DFT results

Calculations on hydrogen-occupied oxygen vacancy (one H) in a-In-Ga-Zn-O, metal atomic ratio In:Ga:Zn = 2:1:2 (mean value over the sites) with HISS (remark: a learned potential made the glass; not checked against measurements; in r2SCAN it would probably ionise first at some sites) yield a minimum one-step migration barrier of H from a metal cation to a lattice oxygen, giving OH, in the +1 charge state of 1.48 eV.
With r²SCAN+rVV10, we obtain for wurtzite AlN with Mg on 16.7% of the cation sites and Ta on 8.33% of the cation sites ((0001) film at -1% biaxial strain, one quasi-random Al36Mg8Ta4N48 cell, single domain) (remark: not checked against measurements) a stiffness tensor element c11 of 355 GPa, a stiffness tensor element c12 of 146 GPa, a stiffness tensor element c13 of 114 GPa, a stiffness tensor element c33 of 313 GPa and a stiffness tensor element c44 of 99 GPa.
Calculations on a neutral W atom interacting with a neutral Pt atom in vacuum (lowest-lying state found, unrestricted orbitals) with scalar-relativistic PBE0 (remark: unlike r2SCAN's) yield a N_α − N_β at R = 0.7 Å of 6.
Calculations on a Si dangling bond (backed by three O) (charge +1; 4.0 Å into the amorphous SiO2 from the interface; nearest its centre are Si at 0.0 Å, O at 1.6 Å and O at 1.6 Å) in a stack of SiO2 on Si(110) with PBEsol on HSE06 geometries (remark: atoms' shifts narrowly missed their lab check; one small model of the interface; atoms move off their sites) yield a change in O 1s binding energy on introducing the defect (initial-state model, single atom, lower in value of 2 kinds of site 3.3 Å from the defect centre) of 0.69 eV, an initial-state O 1s core-electron binding energy shift (ΔCEBE) induced by the defect on one atom lying 3.3 Å from its centre, the higher in value of 2 classes at that radius of 0.99 eV, an initial-state O 1s XPS shift produced by the defect at a single atomic site 3.5 Å from its center of 0.79 eV, an initial-state O 1s XPS shift produced by the defect at a single atomic site 3.7 Å from its center of 0.33 eV and an initial-state O 1s XPS shift produced by the defect at a single atomic site 3.8 Å from its center of 0.54 eV.